We ran vdW-DF-cx on a neutral Au_i center in ZnAuYLa in P4mm (cell size N_atoms = 32) and found that its D(E) averaged from about 0.4 eV below to about 0.4 eV above EF is 0.834 states/eV per atom.
We ran MS-B86bl on the (10-10) facet of Cu2ScMg in P63/mmc (d_slab = 11.4 Å) (remark: doubtful: it includes the strain energy of another functional's geometry) and found that its specific surface energy is 1.6 J/m2.
When a neutral Co_W center in GaCo2W in P4/mmm (pure-element reservoirs, 32-atom supercell) is calculated with PBEsol, the formation energy is 0.6 eV.
When SnPt2O6 in C2/m is calculated with SevenNet-l3i5+D3(BJ) (machine-learned potential), the formation enthalpy is -0.8 eV/atom.
We ran vdW-DF2 on the (100) facet of InNi2Np2 in P4/mbm (d_slab = 3.5 Å) (remark: not the ground state) and found that its D(E) averaged from about 0.2 eV below to about 0.2 eV above EF is 1.061 states/eV per atom, its electron spin polarization in an energy window around EF is 50.02 % and its maximum atom-resolved spin moment is 3.950 μB.
When the (010) facet of RuSeTe in P21/c (d_slab = 12.3 Å) is calculated with LAK, the electron affinity (EA) is 4.4 eV.
We ran PBEsol on TiCu2Al3 in Pm and found that its D(E) averaged from about 0.4 eV below to about 0.4 eV above EF is 0.415 states/eV per atom.
When Ge3Si2 in C2/c is calculated with r2SCAN, the lattice parameter along the a axis is 5.574 Å, the length of lattice vector b is 27.83 Å and the c is 3.938 Å.